Computed values

According to one-shot HSE06 on r2SCAN+rVV10 orbitals and geometries, an unsupported 8-cation-layer (011) slab cleaved from ferroelectric o-Hf<sub>0.5</sub>Zr<sub>0.5</sub>O<sub>2</sub> (Pca21) (P ∥ c, alternating Hf/Zr planes, 1×2 cell, 3 OH⁻ (+ face) and 3 H⁺ (− face) adsorbed per 75 Å²) (remark: not checked against measurements; it may have no barrier to the lower form; sensitive to the arrangement of H; only metastable; the k-mesh can miss a band edge) has an ionisation energy of the positively polarised face of 7.00 eV, an IP (P⁻ surface) of 7.18 eV, an EA of the positively polarized surface of 1.88 eV, an E<sub>vac</sub> − E<sub>CBM</sub> at the negative polar face of 2.07 eV and a calculated E<sub>gap</sub> (counting any surface states) of 5.1 eV.